Computed values

* CrB-type nickel monoboride, carbon-for-boron substitution, 25% C: GGA-PBEsol near-Fermi-level density of states (DOS, window half-width ≈ 0.4 eV) 0.428 states/eV per atom
* orthorhombic Nb2Pd (Fmmm), (100) slab, 9.0 Å film: GGA-PBEsol surface energy γ 2.61 J/m^2
* monoclinic VNbO4 (C2/m), (110) slab, 11.0 Å film: SevenNet-l3i5 (machine-learned potential) surface energy γ 0.64 J/m^2
* tetragonal Sr4BiP2 (I-42d), silicon-for-bismuth substitution, 1 in 4: r²SCAN lattice constant a 9.578 Å, c lattice constant 9.451 Å, average distance from the dopant site to its 8 nearest neighbors 3.351 Å, change in cell volume per atom -1.589 %
* Cs3CoCl5 (I4/mcm), neutral Li interstitial, 36-atom cell: r²SCAN total magnetization of the cell 11 Bohr magnetons, largest on-site spin moment 2.512 Bohr magnetons
* vanadium(IV) selenide (VSe2), isolated sheet: r²SCAN largest on-site spin moment 1.096 Bohr magnetons
* tetragonal Mg2ZnO3 (P4/nmm), (100) slab, 9.0 Å film: HSE calculated minimum direct energy gap 2.518 eV
* orthorhombic aluminum(III) oxide (Al2O3) (Pbcn), zirconium-for-aluminum substitution, 1 in 16: DD-r2SCANH calculated largest energy gap near the Fermi level 5.405 eV, calculated energy gap between occupied and unoccupied states 3.540 eV, total magnetization of the cell 1 Bohr magnetons; vs experimental value: undoped Al2O3 (α (sapphire), R-3c): band gap = 8.8 eV
* triclinic ordered WReS0.5Se3.5 (P1), neutral interstitial fluorine atom, 24-atom cell, from the pure elements: r²SCAN (remark: doubtful: it includes the strain energy of another functional's geometry) E_f -1.88 eV
* orthorhombic ordered Cd0.75Zn0.25Te (Pmc2_1), (010) slab, 15.6 Å film: HSE E_vac − E_CBM 3.73 eV
* Au4Ag7Sb (C2/m), neutral Ag interstitial, 36-atom cell: r²SCAN near-Fermi-level density of states (DOS, window half-width ≈ 0.4 eV) 0.247 states/eV per atom
* Ti4AuZnC2 (P-6m2), (11-20) surface, 7.6 Å film: HISS calculated Eg 0.00 eV
* cubic TaCo2In (Fm-3m), (110) slab, 8.6 Å film: SevenNet-0 (machine-learned potential) surface energy γ 1.32 J/m^2
* Ca2PtAu (Fm-3m): r²SCAN near-Fermi-level density of states (DOS, window half-width ≈ 0.4 eV) 0.447 states/eV per atom
* monoclinic SrCa4Ag2 (P2_1/m), (001) slab, 8.2 Å film: r2SCAN+SOC (remark: doubtful) near-Fermi-level density of states (DOS, window half-width ≈ 0.2 eV) 0.679 states/eV per atom
* V2CS (R-3m), (11-20) surface, 4.6 Å film: LDA workfunction 4.24 eV